formula, system, method, remark, d_min(Si–Si) [angstrom], upper end of the Si–Si bond-length range [angstrom], r(Si_surf–Ta_ads) [angstrom]
bare (100)-oriented silicon surface with asymmetric dimers in a primitive (2×2) pattern, "surface Si atom (bonded to 3 Si, and to Ta of the adsorbate; 0.4 Å below the adsorbate-free surface's top heavy atom) beside intact adsorbed TaCl5, surface coverage 0.85 nm⁻²", r2SCAN+rVV10, "partly dissociated, with a bond stretched by over 18%; at best metastable, as a reacted form is lower", 2.33, 2.36, 2.64